Calculated properties

| compound | space group | system | method | remark | result |
|---|---|---|---|---|---|
| L12 Ga3Lu | - | +4.5% axial strain in the [111] direction | DFT-r2SCAN | without LO-TO splitting | highest phonon wavenumber at q = 0 (without LO–TO splitting) 188 cm⁻¹ |
| In2ScYN4 | Cm | (100) plane strained biaxially by +2% | DFT-PBE | - | strain energy 10.98 meV atom⁻¹; average in-plane normal stress (+ tensile, − compressive) 6.651 GPa |
| LuSiGeNbO8 | I-4m2 | - | DFT-PBE | doubtful | birefringence Δn (ne − no) 0.095 |
| B1 lanthanum monotelluride | - | under biaxial strain of +1.5% in the (110) plane, other dimensions fixed | PET-OMat-S (machine-learned potential) | - | strain energy 5.528 meV atom⁻¹; average in-plane normal stress (+ tensile, − compressive) 1.662 GPa |